{"compound": "Sc3GaN4", "space_group": "Cmmm", "method": "HSE06", "computed direct gap Eg,dir [eV]": 1.580}